Task: estimate the PBEsol result for the neutral point defect V_Mn (next to 4 Fe and 4 Mn) in FeMn2Si (space group I4/mmm) (32-atom cell, from the pure elements) (remark: doubtful).
Answer: defect formation energy 1.87 eV

Task: estimate the HSE06 result for the point defect N_S (site 1 of 5) in Zn6HgS5Se2 (space group Cm) (1 in 15).
Answer: calculated widest gap near the Fermi level 1.324 eV and calculated gap between filled and empty levels 0.000 eV

Q: What does HISS give for an orthorhombic VCaO3(100) slab (space group Pnma) (8.0 Å film)?
A: The net moment is 0.20 μB per atom.

Q: What does r2SCAN give for Ni4Pt7CoFe2 (space group P4mm)?
A: The elastic constant C13 is 179.2 GPa, the elastic constant C33 is 308.6 GPa, the elastic constant C44 is 122.4 GPa, the largest spin moment on one atom is 3.278 μB and the Poisson's ratio (Hill average) is 0.311.